crystal	case	method	remark	mixing energy relative to isostructural ZrSeTe and ZrSeS sheets [meV/atom]
Zr2Se2TeS	2D slab	r2SCAN meta-GGA	doubtful: it includes the strain energy of another functional's geometry	3.846
Zr4Se4Te3S	2D slab	HSEsol	doubtful: it includes the strain energy of another functional's geometry	0.685
Zr4Se4TeS3	2D slab	DFT (PBEsol)	doubtful: the cell and its end members may not have kept one structure	5.324